Simulation summary

Crystal; System; Theory; Remark; C_Q (e²qQ/h) of ¹⁷O [MHz]
InGaZnO4 quenched into the amorphous state at 3 K ps⁻¹; "O atom (bonded to 1 In, 1 Ga and 1 Zn; 2.36 Å from the defect) at an O vacancy holding one H (charge -1; as H on metal; the missing O was bonded to 2 Ga and 1 Zn; nearest metals Ga at 1.6 Å, Zn at 1.7 Å, Ga at 2.1 Å, Ga at 3.1 Å and Zn at 3.5 Å)"; HSE06 on r²SCAN geometries; "such values missed their lab check; a learned potential made the glass; it may ionize in a larger cell; metals trap two of the electrons, and in HSE06 such forms are almost never as stable as charge +1; the sign means little, as η is near 1"; -4.40